According to HISS, a sheet of InGa3Se4 [Cm] (number of layers: 1) (remark: doubtful) has an electron affinity of 3.7 eV. According to PET-OMAD-S (machine-learned potential), Pd5Au2Zn2 [C2/m] has a formation energy per atom of -0.3 eV/atom.